With r2SCAN+rVV10, we obtain for the reaction Ru(dmbd)(CO)3 → Ru(dmbd)(CO)2* + CO (Ru(dmbd)(CO)3 = tricarbonyl(2,3-dimethylbutadiene)ruthenium) on amorphous HfO2 surface with an OH density of 6.7 nm⁻² (1.19 nm² cell) (remark: one patch of a glass that a learned potential made; other bonds change too) a length of the new Ru-O bond in the product of 2.34 Å.
Calculations on the reaction O-H* + RuCpEt(CO)2 → O-Ru(C5H5)(CO)2* + C2H6 (RuCpEt(CO)2 = dicarbonyl(cyclopentadienyl)(ethyl)ruthenium) on amorphous Ta2O5 surface with an OH density of 4.7 nm⁻² (1.27 nm² cell) with r2SCAN+rVV10 (remark: one patch of a glass that a learned potential made; the slab has a lower form) yield a length of the new Ru-O bond in the product of 2.11 Å.
With r2SCAN+rVV10, we obtain for the reaction O-H* + Ru(EtCp)(dmpd) → O-Ru(EtCp)* + Hdmpd (Ru(EtCp)(dmpd) = (2,4-dimethylpentadienyl)(ethylcyclopentadienyl)ruthenium) on amorphous TiO2 surface with an OH density of 4.1 nm⁻² (1.46 nm² cell) (remark: one patch of a glass that a learned potential made) a length of the new Ru-O bond in the product of 1.98 Å.
Calculations on the reaction O-H* + RuCp2 → O-Ru(C5H5)* + CpH (RuCp2 = bis(cyclopentadienyl)ruthenium) on amorphous SiO2 surface with an OH density of 4.1 nm⁻² (1.45 nm² cell) with r2SCAN+rVV10 (remark: includes a surface proton's move; one patch of a glass that a learned potential made; the reference surface relaxed to a lower form; the slab has a lower form) yield a length of the new Ru-O bond in the product of 2.16 Å.
Calculations on the reaction O-H* + RuCpEt(CO)2 → O-Ru(C5H5)(CO)2* + C2H6 (RuCpEt(CO)2 = dicarbonyl(cyclopentadienyl)(ethyl)ruthenium) on Cu2O(100) with 5.6×10¹⁴ cm⁻² bridging OH (copper native oxide model) (1.43 nm² cell) with r2SCAN+rVV10 yield a length of the new Ru-O bond in the product of 2.07 Å.